According to r²SCAN, the (101) facet of Ga2ZrGe [I-4m2] has a specific surface energy of 1.0 J/m².

According to PBEsol, the (331) facet of Ni7Si [Fm-3m] has a specific surface energy of 2.6 J/m².

At the r²SCAN level, the (211) facet of ZnLa2SiN4 [I-4] (remark: perhaps lowered by a distortion) shows a specific surface energy of 0.9 J/m².

In experiments on the (110) surface of InP (F-43m), the surface energy is 0.86 J/m² (single crystal, (110) face, indentation bend fracture). At the r²SCAN+rVV10 level, the (110) facet of InP (indium(III) phosphide) shows a specific surface energy of 0.8 J/m².